- layered hexagonal (held flat) Al0.67Sc0.33N with La on 8.33% of the cation sites, clamped to the wurtzite phase's (0001) plane at +2% biaxial strain, one quasi-random Al28Sc16La4N48 cell: r2SCAN+rVV10 effective coordination number of N 3.6, mean bond length of N 1.968 Å
- Al0.83Sc0.17N:Gd (12.5 cat%), layered hexagonal structure with the layers fixed flat, fully relaxed, single Al34Sc8Gd6N48 SQS: r2SCAN+rVV10 effective coordination number of N 4.2, mean bond length of N 2.011 Å
- Y-substituted Al0.75Sc0.25N in the rocksalt structure (Y cation-site fraction 16.7%), fully relaxed, single Al28Sc12Y8N48 SQS: r2SCAN+rVV10 effective coordination number of N 5.4, mean bond length of N 2.132 Å
- Mg-Mo co-doped wurtzite AlN with 12.5% Mg and 4.17% Mo on the cation sites, fully relaxed, single Al40Mg6Mo2N48 SQS: r2SCAN+rVV10 effective coordination number of N 3.8, mean bond length of N 1.901 Å
- wurtzite-type Al0.67Sc0.33N with lutetium substituted on 8.33% of the cation sites, fully relaxed, single Al28Sc16Lu4N48 SQS: r2SCAN+rVV10 effective coordination number of N 3.7, mean bond length of N 1.968 Å
- Zn-Mo co-doped wurtzite AlN with 25% Zn and 8.33% Mo on the cation sites, fully relaxed, single Al32Zn12Mo4N48 SQS: r2SCAN+rVV10 effective coordination number of N 3.7, mean bond length of N 1.908 Å
- wurtzite-type Al0.75Sc0.25N with lutetium substituted on 8.33% of the cation sites, fully relaxed, single Al32Sc12Lu4N48 SQS: r2SCAN+rVV10 effective coordination number of N 3.7, mean bond length of N 1.949 Å
- magnesium- and oxygen-doped cubic rocksalt AlN (4.17% of cation sites and 4.17% of anion sites, respectively), fully relaxed, single Al46Mg2N46O2 SQS: r2SCAN+rVV10 effective coordination number of N 6.0, mean bond length of N 2.018 Å
- B-Gd co-doped wurtzite AlN with 4.17% B and 4.17% Gd on the cation sites, fully relaxed, single Al44B2Gd2N48 SQS: r2SCAN+rVV10 effective coordination number of N 3.8, mean bond length of N 1.878 Å
- wurtzite AlN with Sr on 8.33% of the cation sites and Sn on 8.33% of the cation sites, stress-free, one quasi-random Al40Sr4Sn4N48 cell: r2SCAN+rVV10 effective coordination number of N 3.7, mean bond length of N 1.919 Å
- GaN:Mg,Nb (16.7 and 8.33 cat%, respectively), layered hexagonal structure with the layers fixed flat, fully relaxed, single Ga36Mg8Nb4N48 SQS: r2SCAN+rVV10 effective coordination number of N 4.0, mean bond length of N 1.993 Å
- layered hexagonal (held flat) Ga0.75Sc0.25N with Gd on 8.33% of the cation sites, stress-free, one quasi-random Ga32Sc12Gd4N48 cell: r2SCAN+rVV10 effective coordination number of N 3.9, mean bond length of N 2.039 Å
- wurtzite Al0.75Sc0.25N with Zr on 6.25% of the cation sites and compensating vacancies on 2.08% of the cation sites, (0001) film at +1% biaxial strain, one quasi-random Al32Sc12Zr3N48 cell: r2SCAN+rVV10 effective coordination number of N 3.7, mean bond length of N 1.951 Å
- zinc blende Al0.67Sc0.33N with Zn on 12.5% of the cation sites and compensating vacancies on 4.17% of the N sites, stress-free, one quasi-random Al26Sc16Zn6N46 cell: r2SCAN+rVV10 effective coordination number of N 3.8, mean bond length of N 1.953 Å
- Mg-Si co-doped wurtzite AlN with 8.33% Mg and 8.33% Si on the cation sites, fully relaxed, single Al40Mg4Si4N48 SQS: r2SCAN+rVV10 effective coordination number of N 3.8, mean bond length of N 1.880 Å
- Zn-Ti co-doped wurtzite GaN with 12.5% Zn and 12.5% Ti on the cation sites, fully relaxed, single Ga36Zn6Ti6N48 SQS: r2SCAN+rVV10 effective coordination number of N 3.9, mean bond length of N 1.950 Å
- Sr-Si co-doped wurtzite AlN with 4.17% Sr and 4.17% Si on the cation sites, fully relaxed, single Al44Sr2Si2N48 SQS: r2SCAN+rVV10 effective coordination number of N 3.8, mean bond length of N 1.888 Å
- GaN:Ca,Zr (4.17 and 4.17 cat%, respectively), layered hexagonal structure with the layers fixed flat, fully relaxed, single Ga44Ca2Zr2N48 SQS: r2SCAN+rVV10 effective coordination number of N 3.6, mean bond length of N 1.962 Å
- zb-Al0.83Sc0.17N:Lu with Lu on 8.33% of cation sites, fully relaxed, single Al36Sc8Lu4N48 SQS: r2SCAN+rVV10 effective coordination number of N 3.8, mean bond length of N 1.937 Å
- AlN:Ca,Hf (8.33 and 8.33 cat%, respectively), layered hexagonal structure with the layers fixed flat, fully relaxed, single Al40Ca4Hf4N48 SQS: r2SCAN+rVV10 effective coordination number of N 4.3, mean bond length of N 1.980 Å
- Li-Hf co-doped wurtzite AlN with 12.5% Li and 25% Hf on the cation sites, fully relaxed, single Al30Hf12Li6N48 SQS: r2SCAN+rVV10 effective coordination number of N 3.8, mean bond length of N 1.946 Å
- rock salt Al0.75Sc0.25N with Ti on 12.5% of the cation sites and compensating vacancies on 4.17% of the cation sites, stress-free, one quasi-random Al28Sc12Ti6N48 cell: r2SCAN+rVV10 effective coordination number of N 5.5, mean bond length of N 2.078 Å
- Ti-doped rocksalt Al0.67Sc0.33N with Ti on 6.25% of cation sites and charge-compensating cation vacancies on 2.08%, fully relaxed, single Al28Sc16Ti3N48 SQS: r2SCAN+rVV10 effective coordination number of N 5.6, mean bond length of N 2.095 Å
- Be-Ti co-doped wurtzite AlN with 25% Be and 25% Ti on the cation sites, fully relaxed, single Al24Be12Ti12N48 SQS: r2SCAN+rVV10 effective coordination number of N 3.9, mean bond length of N 1.870 Å
- layered hexagonal Al0.75Sc0.25N with Hf donors on 12.5% of the cation sublattice and compensating metal-site vacancies on 4.17% of it, flat layers imposed, fully relaxed, single Al28Sc12Hf6N48 SQS: r2SCAN+rVV10 effective coordination number of N 4.2, mean bond length of N 2.012 Å
- wurtzite-type Al0.67Sc0.33N with boron substituted on 8.33% of the cation sites, (0001) growth plane, +1% biaxial strain, disorder represented by a single quasi-random Al28Sc16B4N48 supercell: r2SCAN+rVV10 effective coordination number of N 3.2, mean bond length of N 1.850 Å
- zb-Al0.67Sc0.33N:Ga with Ga on 8.33% of cation sites, fully relaxed, single Al28Sc16Ga4N48 SQS: r2SCAN+rVV10 effective coordination number of N 3.8, mean bond length of N 1.954 Å
- Ca-Ge co-doped wurtzite AlN with 8.33% Ca and 8.33% Ge on the cation sites, fully relaxed, single Al40Ca4Ge4N48 SQS: r2SCAN+rVV10 effective coordination number of N 3.7, mean bond length of N 1.899 Å
- B-Lu co-doped wurtzite AlN with 8.33% B and 8.33% Lu on the cation sites, fully relaxed, single Al40B4Lu4N48 SQS: r2SCAN+rVV10 effective coordination number of N 3.6, mean bond length of N 1.853 Å
- layered hexagonal (held flat) AlN with Ca on 8.33% of the cation sites and Si on 8.33% of the cation sites, clamped to the wurtzite phase's (0001) plane at +2% biaxial strain, one quasi-random Al40Ca4Si4N48 cell: r2SCAN+rVV10 effective coordination number of N 3.7, mean bond length of N 1.872 Å
- AlN:Zn,V (33.3 and 16.7 cat%, respectively), layered hexagonal structure with the layers fixed flat, fully relaxed, single Al24Zn16V8N48 SQS: r2SCAN+rVV10 effective coordination number of N 4.1, mean bond length of N 1.946 Å
- wurtzite Al0.75Sc0.25N with 18.8% Ca on the cation sublattice compensated by V_N on 6.25% of N sites, fully relaxed, single Al27Sc12Ca9N45 SQS: r2SCAN+rVV10 effective coordination number of N 3.6, mean bond length of N 1.977 Å